First-principles data

chalcopyrite CuGaSe2 in #122; r²SCAN+rVV10; bulk modulus B0: 73 GPa; vs experimental value: bulk modulus 71 GPa (chalcopyrite)
K3In3Bi2 in #63; r²SCAN; bulk modulus B0: 13 GPa
Hf2Zr2O in #12; GGA-PBEsol; bulk modulus B0: 137 GPa
Li6Hg3In in #11; r²SCAN; bulk modulus B0: 33 GPa
zircon-type HfSiO4; GGA-PBEsol; bulk modulus B0: 229 GPa
Co2RuAl in Fm-3m; r²SCAN; bulk modulus B0: 207 GPa
Zr6P2N in C2/m; r²SCAN; bulk modulus B0: 147 GPa
La2Cu2Al in Immm; r²SCAN; bulk modulus B0: 56 GPa
La3Mo2O10 in #1; r²SCAN+U; bulk modulus B0: 97 GPa
SrAl2As2O7 in #167; r²SCAN; bulk modulus B0: 73 GPa
TbFe3B2 in #191; r²SCAN; bulk modulus B0: 152 GPa
Sc3Ni2Zn3 in #63; r²SCAN; bulk modulus B0: 95 GPa
SrV3O7 in #59; r²SCAN+U; bulk modulus B0: 53 GPa
ZrIn in #123; r²SCAN+rVV10; bulk modulus B0: 104 GPa
cubic LaCuO3; r²SCAN+U; bulk modulus B0: 192 GPa
AlB2-type TiB2 in #191; r²SCAN; bulk modulus B0: 261 GPa; vs experimental value: bulk modulus 237 GPa
Ag3AsSe4 in Pmn21; r²SCAN; bulk modulus B0: 35 GPa
InRuO4 in P21/c; r²SCAN; bulk modulus B0: 200 GPa
BaCdGa3 in #119; r²SCAN; bulk modulus B0: 50 GPa
Fe3Co2 in #139; r²SCAN; bulk modulus B0: 196 GPa
LaY2OsSi2 in Pnma; r²SCAN; bulk modulus B0: 72 GPa
Dy3Mg8 in #166; r²SCAN+rVV10; bulk modulus B0: 43 GPa
Ti2GaC MAX phase in #194; r²SCAN; bulk modulus B0: 151 GPa
Hg2SnSe4 in #82; r²SCAN+rVV10; bulk modulus B0: 35 GPa